DFT results

According to LDA, La2SbAs (space group R-3m) (compare: mixture) has a computed E_g (LDA) of 0.00 eV.
According to LDA, PrFe2Si2 (space group I4/mmm) (compare: elements) (remark: 4f levels left out) has a computed E_g (LDA) of 0.00 eV.